First-principles data

We ran r2SCAN+rVV10 on Bi2MgTe4 [R-3m] and found that its first-step mass loss due to Te release is 20.1 %.

We ran r2SCAN+rVV10 on Ba2SiTe4 [P21/m] and found that its first-step mass loss due to Te release is 7.8 %.

When In2GeTe4 [I-4] is calculated with r2SCAN+rVV10, the first-step mass loss due to Te release is 15.7 %.